r2SCAN+rVV10 run on Bi₂SbTe (101̄7) (space group R3̄m) finished: work function = 4.18 eV
r²SCAN run on Mn₂Pd₇Sn₃ (011̄3) (space group P3̄m1) finished: work function = 4.49 eV
r2SCAN+rVV10 run on TlZrTe₂ (0001) (space group P3̄m1) finished: work function = 3.03 eV
r²SCAN run on Sc₂MgGa₂ (310) (space group P4/mbm) finished: work function = 3.89 eV
r²SCAN run on ZrRh₃B (100) (space group Pm3̄m) finished: work function = 3.66 eV
r²SCAN run on RuNbO₄ (100) (space group I4₁md) finished: work function = 5.87 eV
r2SCAN+rVV10 run on ScTiGe₄ (110) (space group Amm2) finished: work function = 4.23 eV
r²SCAN run on NbSn (210) (space group Pnma) finished: work function = 4.42 eV